DFT results

Calculations on the band of the O-H stretch of OH bonded to Hf and Si (one mode per cell) at the reacting site after the step O-H* + HfCl4 → O-HfCl3* + HCl on OH/H-terminated Si(100)-(2×1) (one of each per dimer, all OH on the same side of the dimer row) (computational cell 1.2 nm² in area) with DFT (PBEsol) (remark: the product may have lower forms) yield a harmonic vibrational wavenumber ν̃ of 3461 cm⁻¹.

Calculations on one impact of a neutral 8 eV He atom on bare W(100) (incident along the normal, on a line that passes 0.90 Å from W at the top and 1.31 Å from W 1.5 Å below the top, slab at 0 K, depths below the host's highest atom, negative above it) with r2SCAN molecular dynamics (remark: one trajectory, not a mean) yield a depth z of the projectile 0.7 fs into the simulation of -3.37 Å, a depth z of the projectile 4 fs into the simulation of -2.72 Å, a depth z of the projectile 7.3 fs into the simulation of -2.07 Å, a depth z of the projectile 10.8 fs into the simulation of -1.42 Å, a depth z of the projectile 14.7 fs into the simulation of -0.88 Å and a depth z of the projectile 15.5 fs into the simulation of -0.84 Å.

Calculations on a H–vacancy defect pair (Hᵢ–V_{Ga}) in GaN (total magnetization (μB): 1 for q = -1, 0 for q = -2) with DD-r2SCAN yield a (-/2-) defect level above the top of the valence band of 2.03 eV and a (-/2-) defect level below the bottom of the conduction band of 1.66 eV.

Calculations on a surface Ti atom (bonded to 8 Si, and to O of the adsorbate; level with the adsorbate-free surface's top heavy atom) beside intact adsorbed H2O2 on clean C54-TiSi₂(001) slab (adsorbate coverage of 0.64 per nm²) with r2SCAN+rVV10 (remark: the thin slab distorts; the surface is metastable, as it has a lower form; at best metastable, as a reacted form is lower) yield a shortest Ti–Si bond length of 2.56 Å, a longest Ti-Si bond distance of 2.91 Å and a length of the Ti-O bond to the adsorbed species of 2.14 Å.

With r2SCAN+rVV10, we obtain for N in an interstitial position (Nᵢ) in tungstenite (WS₂) [P6₃/mmc, No. 194] (remark: the spin is unsure; a lower state may be missing) a N_unpaired (q = 0) of 1, a N_unpaired (q = -1) of 0.0 and a N local moment for q = 0 (PAW sphere) of 0.04 μB.

With PBE0-D3(BJ)/SMD//B3LYP-D4 with no outer waters, we obtain for the aqueous conversion of [RuO(HO2)2(O2)(H2O)] (trigonal bipyramidal, triplet, ligand bound by 3 O, protonated at O ×2) to [RuO(HO2)2(O2)] (trigonal bipyramidal, singlet, ligand bound by 4 O, protonated at O ×2) (balanced by liquid water; ligand, in any protonation state: peroxide) (remark: not checked against measurements; a ligand is largely a radical, so the oxidation state is only formal) a standard Gibbs free energy change at 25 °C of -2.9 kJ/mol.

Calculations on gaseous CH2=C=CH2 (name: allene) with ωB97X-D3(BJ) yield a ZPVE of 1.515 eV, a harmonic wavenumber of the lowest-frequency vibration of 378 cm⁻¹ and a highest harmonic frequency of 3246 cm⁻¹.

With HSE06 on r2SCAN geometries, we obtain for an O atom (bonded to 2 In and 1 Ga; 2.92 Å from the defect) at an O vacancy holding one H (charge +1; as H on metal; the missing O was bonded to 3 In; nearest metals In at 1.8 Å, In at 2.2 Å, In at 2.3 Å, In at 3.2 Å and In at 3.6 Å) in amorphous In-Ga-Zn oxide (In:Ga:Zn = 10:1:1) (remark: such values missed their lab check; a learned potential made the glass) an electric quadrupole coupling constant C_Q of the O-17 nucleus of 5.34 MHz.